Relaxed structures from a DFT study of a Ge dangling bond (backed by two Si and one Ge) near the interface of SiO2 on relaxed Si0.5Ge0.5(001)

They can include metastable forms and reference structures, such as a clean host or a free molecule. Learned potentials proposed many of the starting structures, and made any amorphous part.

A reaction's end (Ge47H5O72Si89, charge +1), relaxed in r2SCAN:
213
Lattice="11.1006 0 0 0 11.1006 0 0.0499 0.6202 30.3851" pbc="T T T"
O 10.345 5.488 -0.002
O 10.946 0.391 0.319
O 5.396 9.196 0.406
O 3.552 10.972 0.435
Ge 1.655 7.304 0.485
Ge 6.624 1.138 0.614
Si 4.695 4.785 0.701
Si 6.61 6.315 0.747
Si 0.982 1.474 0.791
Si 9.937 10.286 0.805
Si 9.584 4.47 0.982
Si 5.852 8.317 1.722
Si 2.722 0.319 1.818
Si 2.854 5.744 1.88
Ge 0.107 8.576 1.926
Ge 5.614 2.952 1.956
Si 8.259 0.148 2.088
Ge 11.014 3.016 2.141
Si 8.186 5.657 2.328
Ge 4.235 7.191 3.232
Ge 4.122 1.577 3.307
Si 1.477 4.397 3.331
Si 6.981 9.735 3.323
Si 1.543 9.898 3.3
Ge 9.744 7.179 3.357
Ge 9.605 1.573 3.491
Si 6.944 4.171 3.574
Ge 0.056 0.123 4.71
Si 2.794 2.99 4.725
Ge 0.043 5.723 4.735
Ge 5.516 5.69 4.748
Si 2.863 8.537 4.705
Ge 5.54 11.181 4.662
Si 8.375 8.516 4.78
Si 8.335 2.925 4.949
Ge 1.441 1.565 6.112
Ge 1.472 7.134 6.106
Ge 6.999 7.079 6.125
Si 4.167 9.88 6.129
Si 9.738 9.882 6.139
Ge 6.938 1.46 6.171
Si 4.124 4.337 6.15
Si 9.746 4.353 6.174
Ge 0.048 2.97 7.532
Ge 5.553 2.954 7.52
Si 2.774 5.697 7.522
Si 8.354 5.688 7.534
Ge 0.047 8.525 7.526
Ge 5.589 8.524 7.506
Si 2.8 11.241 7.505
Si 8.358 11.206 7.534
Ge 4.142 1.547 8.919
Ge 9.717 1.541 8.902
Si 1.438 4.334 8.921
Si 6.995 4.31 8.905
Ge 4.16 7.104 8.888
Ge 9.709 7.106 8.913
Si 1.454 9.888 8.918
Si 6.993 9.869 8.915
Si 2.801 2.978 10.295
Si 8.366 2.953 10.284
Ge 5.567 5.683 10.276
Ge 11.107 5.668 10.3
Si 2.811 8.508 10.292
Si 8.332 8.513 10.289
Ge 0.04 11.244 10.312
Ge 5.591 11.246 10.301
Ge 1.456 1.589 11.708
Ge 7.014 1.575 11.703
Si 4.158 4.333 11.676
Si 9.703 4.299 11.693
Ge 1.444 7.07 11.673
Ge 6.97 7.101 11.68
Si 4.18 9.872 11.668
Si 9.692 9.869 11.652
Si 8.32 5.663 13.036
Ge 11.077 8.474 13
Si 2.853 11.257 13.037
Ge 0.037 2.997 13.124
Ge 5.608 3.041 13.069
Si 2.78 5.639 13.087
Ge 5.546 8.501 13.09
Si 8.376 11.234 13.068
Si 1.397 9.879 14.274
Ge 4.263 1.574 14.432
Ge 9.713 6.994 14.418
Si 7.031 9.839 14.424
Ge 9.709 1.57 14.483
Si 6.945 4.444 14.519
Ge 4.08 7.082 14.472
Si 1.46 4.313 14.575
Si 2.631 8.515 15.728
Si 8.327 3.032 15.812
Si 8.388 8.453 15.775
Ge 0.085 11.208 15.778
Ge 5.715 11.235 15.821
Si 2.829 2.858 15.903
Ge 0.058 5.734 15.972
Ge 5.518 5.832 15.968
Ge 3.751 10.245 16.872
Si 2.011 0.837 16.98
Si 10.193 9.398 16.956
Si 0.841 7.752 17.091
Si 7.135 1.559 17.159
Ge 9.823 4.153 17.337
Si 4.223 4.256 17.253
Si 6.955 7.31 17.276
H 10.815 3.082 17.811
O 8.37 0.912 18.06
O 7.631 6.188 18.233
O 6.379 8.454 18.319
H 3.941 9.86 18.331
Si 5.496 2.628 18.421
O 3.273 5.073 18.365
O 9.793 9.825 18.502
O 1.826 0.732 18.641
O 1.063 7.657 18.739
O 4.326 1.548 18.831
Si 8.803 5.458 19.07
Si 8.909 10.991 19.192
O 0.87 5.192 19.531
Si 2.884 1.546 19.563
O 2.216 2.999 19.617
Si 2.353 4.579 19.61
O 9.832 6.611 19.594
O 6.173 3.106 19.817
Si 0.331 6.692 19.814
Si 6.548 9.092 19.8
O 7.583 10.327 19.85
O 9.846 0.664 20.283
O 5.102 9.616 20.343
O 8.114 4.773 20.378
Si 6.672 4.214 20.863
O 5.553 5.383 20.907
O 7.066 7.971 20.872
O 2.966 4.991 21.04
O 3.144 1.024 21.055
O 3.873 7.415 21.091
O 0.669 7.152 21.322
Si 4.177 5.898 21.56
Si 4.303 8.898 21.566
Si 10.394 11.389 21.766
O 3.004 9.72 22.034
O 9.892 9.871 21.986
O 0.891 11.397 22.048
Si 2.491 11.249 22.231
O 6.813 3.484 22.288
Si 6.824 7.954 22.476
O 5.399 8.698 22.77
O 9.711 1.261 22.851
Si 0.519 6.899 22.904
O 6.831 6.443 23.04
O 10.986 5.453 23.25
O 4.186 5.788 23.177
O 7.986 8.687 23.285
Si 9.524 9.103 23.345
O 1.94 7.05 23.646
O 10.593 7.939 23.563
O 3.035 0.638 23.677
Si 6.489 3.055 23.803
O 5.072 2.302 23.934
O 9.666 3.485 24.143
Si 9.193 1.967 24.198
O 7.582 1.967 24.282
Si 3.189 6.316 24.338
Si 10.058 4.984 24.483
Si 7.136 5.918 24.541
O 9.594 10.038 24.626
Si 3.984 1.415 24.729
O 6.539 4.416 24.706
O 8.739 5.887 24.715
O 2.736 5.045 25.217
O 3.924 7.385 25.3
O 3.052 2.449 25.548
O 9.771 1.297 25.56
O 6.506 6.963 25.623
O 4.684 11.528 25.827
O 10.883 5.037 25.872
Si 10.139 10.855 25.86
O 0.644 10.678 26.018
Si 3.127 3.886 26.253
Si 5.161 7.571 26.318
O 5.229 9.127 26.769
O 4.572 4.157 26.934
Si 4.489 10.536 27.1
O 9.454 10.273 27.215
O 2.899 10.325 27.327
Si 10.631 5.048 27.45
Si 1.42 10.929 27.418
O 2.11 3.889 27.49
O 1.329 1.402 27.728
O 4.932 6.687 27.666
O 9.115 5.572 27.783
O 10.785 3.558 28.108
Si 5.113 5.136 28.088
O 0.567 6.098 28.127
O 6.687 4.73 28.243
Si 1.163 2.885 28.299
O 5.033 11.153 28.525
Si 10.134 9.72 28.569
O 0.604 10.16 28.591
O 10.164 8.119 28.744
Si 7.946 5.492 28.859
Si 0.138 7.059 29.362
O 4.404 4.94 29.529
O 7.479 6.818 29.644
H 7.46 2.279 29.75
O 9.311 10.348 29.808
O 1.586 2.873 29.853
H 8.17 3.496 30.085
O 8.552 4.419 30.086
Si 5.052 11.253 30.156
H 2.728 8.909 30.308

A reaction's end (Ge47H5O72Si89, charge +1), relaxed in r2SCAN:
213
Lattice="11.1006 0 0 0 11.1006 0 0.0499 0.6202 30.3851" pbc="T T T"
O 10.372 5.522 0.094
O 10.937 0.388 0.321
O 5.405 9.22 0.408
O 3.497 10.943 0.409
Ge 1.628 7.333 0.46
Si 4.639 4.853 0.676
Si 6.607 6.302 0.726
Ge 6.485 1.177 0.808
Si 0.957 1.49 0.794
Si 9.916 10.294 0.789
Si 9.492 4.423 0.903
Si 5.858 8.308 1.706
Si 2.692 0.307 1.804
Si 2.814 5.783 1.875
Ge 0.084 8.587 1.927
Ge 5.599 3.087 1.979
Si 8.249 0.189 2.094
Ge 10.98 3.051 2.107
Si 8.189 5.659 2.318
Ge 4.233 7.196 3.224
Ge 4.151 1.523 3.275
Si 1.467 4.389 3.303
Ge 9.741 7.172 3.348
Si 6.979 9.725 3.316
Si 1.53 9.895 3.301
Ge 9.626 1.595 3.485
Si 6.96 4.218 3.609
Ge 0.057 0.128 4.707
Si 2.817 3.005 4.693
Ge 0.048 5.719 4.724
Si 2.864 8.539 4.702
Ge 5.561 11.162 4.673
Ge 5.509 5.718 4.767
Si 8.393 8.522 4.774
Si 8.341 2.925 4.951
Ge 1.462 1.567 6.091
Si 4.127 4.339 6.147
Ge 1.471 7.132 6.099
Ge 7.003 7.101 6.129
Si 4.165 9.878 6.133
Si 9.743 9.89 6.14
Ge 6.944 1.466 6.176
Si 9.751 4.361 6.17
Ge 0.064 2.98 7.521
Ge 5.556 2.958 7.521
Si 2.772 5.7 7.52
Si 8.358 5.699 7.531
Ge 0.051 8.528 7.522
Ge 5.592 8.533 7.514
Si 2.806 11.249 7.504
Si 8.362 11.208 7.538
Ge 9.732 1.544 8.893
Ge 4.148 1.551 8.92
Si 1.444 4.338 8.922
Si 6.999 4.318 8.901
Ge 4.166 7.103 8.886
Ge 9.715 7.111 8.913
Si 1.459 9.891 8.914
Si 6.997 9.876 8.921
Si 2.806 2.981 10.297
Si 8.377 2.96 10.275
Ge 5.573 5.685 10.278
Ge 11.111 5.672 10.301
Si 2.817 8.511 10.289
Si 8.337 8.517 10.292
Ge 0.047 11.246 10.311
Ge 5.595 11.252 10.304
Ge 1.461 1.591 11.709
Ge 7.022 1.581 11.699
Si 4.164 4.336 11.678
Si 9.709 4.302 11.693
Ge 1.45 7.074 11.672
Ge 6.975 7.104 11.682
Si 4.185 9.874 11.669
Si 9.698 9.873 11.652
Si 8.325 5.666 13.038
Ge 11.082 8.476 13.001
Si 2.857 11.258 13.039
Ge 0.042 2.999 13.126
Ge 5.616 3.046 13.069
Si 2.785 5.643 13.088
Ge 5.551 8.504 13.093
Si 8.383 11.24 13.067
Si 1.403 9.879 14.277
Ge 4.269 1.576 14.431
Ge 9.719 6.996 14.42
Si 7.037 9.843 14.423
Ge 9.714 1.573 14.486
Si 6.951 4.447 14.522
Ge 4.085 7.084 14.476
Si 1.465 4.317 14.576
Si 2.635 8.516 15.733
Si 8.333 3.035 15.815
Si 8.393 8.456 15.774
Ge 0.089 11.209 15.78
Ge 5.722 11.238 15.821
Si 2.836 2.862 15.903
Ge 0.062 5.737 15.976
Ge 5.523 5.833 15.97
Ge 3.757 10.248 16.871
Si 2.016 0.84 16.978
Si 10.197 9.399 16.959
Si 0.845 7.754 17.099
Si 7.14 1.561 17.161
Ge 9.828 4.155 17.342
Si 4.23 4.258 17.257
Si 6.96 7.312 17.277
H 10.821 3.082 17.811
O 8.375 0.911 18.059
O 7.64 6.191 18.232
O 6.382 8.455 18.317
H 3.949 9.866 18.331
Si 5.501 2.628 18.425
O 3.28 5.074 18.369
O 9.793 9.824 18.503
O 1.831 0.733 18.637
O 1.064 7.657 18.747
O 4.33 1.546 18.827
Si 8.806 5.459 19.077
Si 8.909 10.991 19.194
O 0.876 5.19 19.527
Si 2.888 1.545 19.562
O 2.223 2.999 19.613
Si 2.359 4.579 19.613
O 9.836 6.609 19.601
O 6.176 3.103 19.821
Si 0.336 6.688 19.823
Si 6.548 9.092 19.801
O 7.58 10.33 19.848
O 9.846 0.663 20.284
O 5.099 9.612 20.34
O 8.112 4.774 20.38
Si 6.673 4.21 20.872
O 5.551 5.374 20.916
O 7.067 7.971 20.871
O 2.966 4.988 21.045
O 3.148 1.022 21.053
O 3.875 7.41 21.093
O 0.676 7.137 21.332
Si 4.176 5.895 21.57
Si 4.303 8.895 21.566
Si 10.395 11.385 21.768
O 3.004 9.72 22.03
O 9.9 9.865 21.983
O 0.893 11.4 22.043
Si 2.492 11.248 22.23
O 6.82 3.474 22.292
Si 6.826 7.954 22.477
O 5.401 8.697 22.768
O 9.706 1.251 22.853
Si 0.53 6.895 22.918
O 6.836 6.442 23.034
O 4.183 5.79 23.187
O 11.018 5.446 23.283
O 7.985 8.694 23.281
Si 9.526 9.099 23.343
O 10.588 7.929 23.56
O 3.034 0.638 23.674
O 1.951 7.074 23.654
Si 6.494 3.052 23.811
O 5.081 2.29 23.937
O 9.683 3.477 24.136
Si 9.201 1.964 24.203
O 7.591 1.969 24.296
Si 3.191 6.324 24.352
Si 10.067 4.974 24.501
Si 7.144 5.917 24.538
O 9.607 10.033 24.625
Si 3.979 1.419 24.729
O 6.539 4.418 24.703
O 8.746 5.88 24.7
O 2.716 5.057 25.222
O 3.935 7.383 25.316
O 3.047 2.462 25.531
O 9.784 1.289 25.561
O 6.519 6.974 25.608
O 4.662 11.525 25.833
O 10.857 5.016 25.906
Si 10.148 10.848 25.863
O 0.651 10.665 26.03
Si 3.116 3.894 26.253
Si 5.182 7.564 26.327
O 5.244 9.125 26.777
O 4.56 4.167 26.928
Si 4.486 10.524 27.099
O 9.452 10.264 27.212
O 2.902 10.284 27.347
Si 1.427 10.904 27.432
O 2.108 3.874 27.493
Si 10.58 4.993 27.484
O 1.375 1.375 27.745
O 4.97 6.677 27.671
O 9.067 5.482 27.828
O 10.783 3.492 28.101
Si 5.12 5.12 28.096
O 0.523 6.038 28.169
Si 1.17 2.862 28.3
O 6.653 4.639 28.295
H 7.916 1.364 28.519
O 5.032 11.164 28.523
Si 10.126 9.695 28.564
O 0.594 10.141 28.598
H 8.129 2.051 28.719
O 10.145 8.097 28.733
Si 7.939 5.329 28.968
Si 0.102 7.032 29.376
O 4.356 4.966 29.525
O 7.434 6.743 29.636
O 9.301 10.326 29.805
O 1.592 2.863 29.857
Si 5.007 11.25 30.147
O 8.528 4.364 30.163
H 2.716 8.939 30.314

A reaction's end (Ge47H5O72Si89, charge +1), relaxed in r2SCAN:
213
Lattice="11.1006 0 0 0 11.1006 0 0.0499 0.6202 30.3851" pbc="T T T"
O 10.307 5.531 0.017
O 10.953 0.365 0.307
O 5.366 9.166 0.392
Ge 6.618 1.146 0.541
Ge 1.645 7.305 0.492
O 3.516 10.936 0.451
Si 0.968 1.461 0.803
Si 4.702 4.774 0.776
Si 6.588 6.289 0.772
Si 9.928 10.278 0.803
Si 9.513 4.422 0.912
Si 5.837 8.307 1.716
Si 2.702 0.305 1.836
Si 2.827 5.733 1.888
Ge 0.091 8.57 1.937
Si 8.233 0.16 2.046
Ge 5.621 2.909 1.958
Ge 10.985 3.029 2.104
Si 8.195 5.636 2.321
Ge 4.224 7.179 3.231
Ge 4.11 1.568 3.311
Si 1.45 4.376 3.323
Si 6.975 9.74 3.301
Si 1.527 9.888 3.311
Ge 9.727 7.168 3.356
Ge 9.594 1.571 3.46
Si 6.935 4.162 3.566
Ge 0.034 0.121 4.701
Si 2.779 2.982 4.722
Ge 0.028 5.713 4.731
Ge 5.505 5.674 4.745
Si 2.853 8.526 4.709
Ge 5.531 11.17 4.657
Si 8.361 8.516 4.768
Si 8.329 2.915 4.935
Ge 1.426 1.556 6.107
Si 4.11 4.328 6.148
Ge 1.459 7.121 6.104
Ge 6.988 7.074 6.115
Si 4.16 9.87 6.127
Si 9.723 9.877 6.133
Ge 6.93 1.453 6.162
Si 9.735 4.342 6.168
Ge 5.545 2.946 7.513
Ge 0.038 2.963 7.529
Si 2.764 5.688 7.522
Si 8.343 5.682 7.526
Ge 0.036 8.519 7.518
Ge 5.581 8.515 7.503
Si 2.789 11.234 7.499
Si 8.347 11.201 7.531
Ge 4.134 1.54 8.913
Ge 9.708 1.535 8.899
Si 1.428 4.326 8.92
Si 6.985 4.304 8.9
Ge 4.152 7.097 8.885
Ge 9.7 7.099 8.906
Si 1.444 9.88 8.913
Si 6.984 9.862 8.912
Si 8.358 2.948 10.28
Si 2.794 2.971 10.292
Ge 5.56 5.676 10.273
Ge 11.099 5.663 10.297
Si 2.804 8.502 10.289
Si 8.325 8.507 10.285
Ge 0.032 11.238 10.308
Ge 5.582 11.24 10.297
Si 9.685 9.863 11.649
Ge 1.45 1.582 11.705
Ge 7.006 1.569 11.699
Si 4.152 4.326 11.674
Si 9.697 4.293 11.691
Ge 1.437 7.063 11.67
Ge 6.963 7.095 11.677
Si 4.173 9.866 11.666
Si 8.314 5.658 13.035
Ge 11.073 8.469 12.997
Si 2.848 11.252 13.036
Ge 0.033 2.992 13.122
Ge 5.603 3.036 13.068
Si 2.775 5.634 13.085
Ge 5.542 8.497 13.089
Si 8.37 11.229 13.065
Si 1.394 9.873 14.272
Ge 4.259 1.57 14.433
Ge 9.708 6.99 14.415
Si 7.026 9.836 14.425
Ge 9.705 1.565 14.48
Si 6.94 4.438 14.52
Ge 4.077 7.077 14.47
Si 1.458 4.307 14.573
Si 2.63 8.511 15.726
Si 8.324 3.026 15.812
Si 8.386 8.45 15.774
Ge 0.082 11.205 15.776
Ge 5.712 11.233 15.825
Si 2.829 2.855 15.908
Ge 0.057 5.731 15.966
Ge 5.515 5.829 15.969
Ge 3.748 10.241 16.874
Si 2.007 0.834 16.979
Si 10.194 9.393 16.952
Si 0.84 7.747 17.086
Si 7.135 1.556 17.166
Ge 9.826 4.149 17.331
Si 4.226 4.254 17.26
Si 6.956 7.305 17.275
H 10.817 3.081 17.815
O 8.368 0.905 18.07
O 7.632 6.184 18.237
O 6.386 8.447 18.327
H 3.936 9.856 18.335
Si 5.499 2.626 18.434
O 3.274 5.066 18.378
O 9.798 9.818 18.503
O 1.822 0.731 18.643
O 1.063 7.651 18.737
O 4.325 1.547 18.833
Si 8.809 5.452 19.064
Si 8.916 10.983 19.192
Si 2.882 1.542 19.561
O 2.213 2.994 19.636
Si 2.354 4.574 19.621
O 0.873 5.191 19.553
O 9.832 6.606 19.602
O 6.161 3.088 19.85
Si 0.331 6.694 19.815
Si 6.561 9.083 19.805
O 7.598 10.315 19.864
O 9.86 0.659 20.28
O 8.117 4.763 20.373
O 5.116 9.605 20.357
Si 6.678 4.212 20.868
O 5.561 5.382 20.917
O 7.077 7.957 20.879
O 3.149 1.014 21.053
O 2.971 4.985 21.052
O 3.881 7.409 21.119
O 0.667 7.172 21.321
Si 4.182 5.888 21.571
Si 4.32 8.894 21.581
Si 10.406 11.388 21.762
O 9.882 9.88 21.993
O 3.026 9.719 22.058
O 0.902 11.378 22.058
Si 2.504 11.245 22.235
O 6.835 3.519 22.316
Si 6.838 7.94 22.48
O 9.739 1.281 22.842
O 5.421 8.691 22.784
Si 0.538 6.926 22.903
O 6.826 6.428 23.056
O 4.192 5.763 23.192
O 11.012 5.478 23.26
O 8.009 8.646 23.297
Si 9.533 9.11 23.355
O 1.966 7.074 23.634
O 10.629 7.971 23.582
O 3.054 0.654 23.675
Si 6.522 3.059 23.818
O 5.105 2.313 23.954
O 9.682 3.503 24.143
Si 9.229 1.977 24.195
O 7.616 1.97 24.294
Si 3.204 6.337 24.337
Si 10.088 4.998 24.489
Si 7.167 5.925 24.552
O 9.573 10.063 24.625
Si 3.996 1.431 24.729
O 8.767 5.905 24.721
O 6.603 4.404 24.771
O 2.731 5.099 25.257
O 3.959 7.411 25.279
O 3.064 2.493 25.514
O 9.807 1.313 25.557
O 6.528 6.95 25.65
O 10.903 5.037 25.882
Si 10.148 10.862 25.86
O 4.677 11.563 25.852
O 0.651 10.665 26.004
Si 3.122 3.908 26.25
Si 5.186 7.609 26.301
O 5.27 9.157 26.749
O 4.59 4.195 26.922
Si 4.49 10.545 27.112
O 9.46 10.287 27.212
H 6.947 4.185 27.309
O 2.904 10.269 27.29
Si 1.438 10.902 27.402
O 2.162 3.877 27.524
Si 10.646 5.006 27.462
O 1.405 1.381 27.696
O 4.92 6.734 27.664
O 9.098 5.477 27.774
O 10.822 3.503 28.069
O 6.719 4.706 28.099
Si 5.038 5.2 28.085
O 0.56 6.056 28.16
Si 1.2 2.848 28.303
O 4.998 11.153 28.541
Si 10.142 9.709 28.56
O 0.611 10.156 28.577
O 10.175 8.103 28.691
Si 8.052 5.408 28.984
Si 0.128 7.052 29.374
O 4.513 4.939 29.554
O 7.315 6.706 29.584
H 7.362 2.273 29.663
O 9.32 10.313 29.805
O 1.603 2.835 29.855
O 8.535 4.39 30.133
Si 5.032 11.249 30.187
H 2.725 8.9 30.312

A reaction's end (Ge47H5O72Si89, charge +1), relaxed in r2SCAN:
213
Lattice="11.1006 0 0 0 11.1006 0 0.0499 0.6202 30.3851" pbc="T T T"
O 10.368 5.52 0.092
O 10.941 0.387 0.324
O 5.406 9.216 0.406
O 3.496 10.937 0.414
Ge 1.625 7.33 0.457
Si 4.636 4.85 0.677
Si 6.605 6.297 0.726
Ge 6.483 1.175 0.806
Si 0.961 1.49 0.796
Si 9.916 10.296 0.787
Si 9.492 4.421 0.904
Si 5.858 8.305 1.705
Si 2.692 0.305 1.808
Si 2.812 5.781 1.875
Ge 0.082 8.585 1.924
Ge 5.597 3.083 1.979
Si 8.248 0.19 2.091
Ge 10.98 3.051 2.108
Si 8.188 5.657 2.319
Ge 4.232 7.194 3.223
Ge 4.15 1.521 3.277
Si 1.466 4.388 3.304
Ge 9.739 7.171 3.347
Si 6.978 9.724 3.314
Si 1.528 9.892 3.301
Ge 9.625 1.594 3.485
Si 6.958 4.215 3.609
Ge 0.055 0.127 4.707
Si 2.816 3.004 4.694
Ge 0.047 5.718 4.724
Si 2.863 8.537 4.701
Ge 5.561 11.161 4.673
Ge 5.507 5.716 4.766
Si 8.392 8.521 4.773
Si 8.34 2.924 4.951
Ge 1.461 1.566 6.091
Si 4.127 4.337 6.148
Ge 1.47 7.131 6.099
Ge 7.002 7.1 6.128
Si 4.164 9.876 6.132
Si 9.742 9.889 6.141
Ge 6.944 1.465 6.176
Si 9.75 4.36 6.17
Ge 0.063 2.978 7.521
Ge 5.556 2.956 7.521
Si 2.772 5.699 7.52
Si 8.357 5.698 7.531
Ge 0.051 8.527 7.522
Ge 5.591 8.532 7.514
Si 2.805 11.247 7.503
Si 8.362 11.207 7.538
Ge 4.147 1.55 8.92
Ge 9.731 1.543 8.894
Si 1.444 4.336 8.922
Si 6.999 4.316 8.901
Ge 4.165 7.101 8.886
Ge 9.714 7.11 8.913
Si 1.458 9.889 8.914
Si 6.997 9.874 8.921
Si 2.806 2.98 10.298
Si 8.377 2.958 10.275
Ge 5.573 5.684 10.278
Ge 11.11 5.671 10.301
Si 2.816 8.51 10.289
Si 8.336 8.515 10.292
Ge 0.047 11.245 10.312
Ge 5.595 11.25 10.304
Ge 1.461 1.59 11.71
Ge 7.022 1.579 11.699
Si 4.163 4.334 11.678
Si 9.708 4.3 11.694
Ge 1.45 7.072 11.672
Ge 6.974 7.103 11.682
Si 4.184 9.872 11.669
Si 9.698 9.871 11.652
Si 8.325 5.664 13.038
Ge 11.082 8.474 13.001
Si 2.857 11.257 13.039
Ge 0.041 2.998 13.126
Ge 5.616 3.044 13.069
Si 2.785 5.641 13.088
Ge 5.55 8.502 13.093
Si 8.382 11.238 13.067
Si 1.402 9.878 14.277
Ge 4.269 1.574 14.432
Ge 9.719 6.994 14.42
Si 7.037 9.841 14.423
Ge 9.714 1.571 14.486
Si 6.951 4.445 14.522
Ge 4.085 7.082 14.476
Si 1.464 4.316 14.577
Si 2.635 8.514 15.733
Si 8.333 3.033 15.815
Si 8.393 8.454 15.774
Ge 0.089 11.207 15.78
Ge 5.721 11.236 15.821
Si 2.836 2.86 15.903
Ge 0.062 5.735 15.977
Ge 5.523 5.832 15.971
Ge 3.757 10.247 16.872
Si 2.016 0.838 16.978
Si 10.197 9.397 16.959
Si 0.845 7.751 17.1
Si 7.14 1.559 17.161
Ge 9.828 4.153 17.343
Si 4.229 4.256 17.258
Si 6.961 7.31 17.278
H 10.821 3.08 17.811
O 8.375 0.908 18.058
O 7.641 6.189 18.232
O 6.383 8.454 18.318
H 3.949 9.864 18.331
Si 5.501 2.626 18.425
O 3.279 5.071 18.371
O 9.792 9.821 18.503
O 1.83 0.732 18.637
O 1.064 7.655 18.748
O 4.329 1.546 18.827
Si 8.806 5.457 19.077
Si 8.909 10.989 19.194
O 0.876 5.189 19.53
Si 2.888 1.543 19.563
O 2.222 2.996 19.616
Si 2.358 4.577 19.616
O 9.836 6.607 19.602
O 6.179 3.1 19.82
Si 0.336 6.687 19.825
Si 6.549 9.09 19.802
O 7.581 10.328 19.849
O 9.849 0.661 20.282
O 5.101 9.609 20.342
O 8.112 4.772 20.381
Si 6.673 4.208 20.872
O 5.551 5.372 20.914
O 7.069 7.968 20.871
O 2.966 4.986 21.047
O 3.148 1.018 21.053
O 3.877 7.407 21.095
O 0.674 7.138 21.334
Si 4.178 5.893 21.572
Si 4.305 8.892 21.568
Si 10.396 11.383 21.766
O 3.007 9.717 22.033
O 9.897 9.864 21.982
O 0.894 11.394 22.043
Si 2.493 11.245 22.231
O 6.818 3.472 22.292
Si 6.829 7.949 22.477
O 9.71 1.253 22.849
O 5.404 8.693 22.769
Si 0.532 6.897 22.92
O 6.837 6.436 23.033
O 4.186 5.786 23.188
O 11.018 5.45 23.287
O 7.99 8.684 23.282
Si 9.528 9.099 23.344
O 10.597 7.937 23.565
O 3.035 0.637 23.674
O 1.956 7.072 23.652
Si 6.495 3.05 23.811
O 5.081 2.29 23.94
O 9.675 3.481 24.127
Si 9.202 1.965 24.199
O 7.591 1.964 24.292
Si 3.193 6.32 24.353
Si 10.066 4.973 24.501
Si 7.146 5.915 24.538
O 9.602 10.039 24.621
Si 3.98 1.416 24.73
O 6.544 4.415 24.705
O 8.747 5.884 24.703
O 2.715 5.052 25.221
O 3.935 7.376 25.32
O 3.047 2.458 25.534
O 9.788 1.294 25.557
O 6.52 6.972 25.607
O 4.663 11.521 25.833
O 10.854 5.005 25.908
Si 10.147 10.852 25.859
O 0.65 10.668 26.026
Si 3.115 3.89 26.253
Si 5.184 7.561 26.329
O 5.244 9.122 26.779
O 4.56 4.164 26.927
Si 4.484 10.521 27.099
O 9.452 10.268 27.209
O 2.9 10.279 27.339
Si 1.427 10.902 27.428
O 2.108 3.873 27.495
Si 10.576 4.987 27.486
O 1.377 1.372 27.746
O 4.977 6.672 27.673
O 9.063 5.473 27.83
O 10.785 3.489 28.107
Si 5.12 5.115 28.098
O 0.515 6.041 28.166
Si 1.173 2.86 28.303
O 6.65 4.625 28.3
H 7.645 2.012 28.395
H 7.99 1.362 28.513
O 5.022 11.16 28.525
Si 10.124 9.698 28.561
O 0.594 10.138 28.593
O 10.137 8.1 28.738
Si 7.937 5.318 28.972
Si 0.096 7.032 29.375
O 4.354 4.963 29.526
O 7.429 6.733 29.635
O 9.3 10.342 29.797
O 1.597 2.86 29.859
Si 5.005 11.247 30.147
O 8.526 4.358 30.169
H 2.714 8.936 30.311
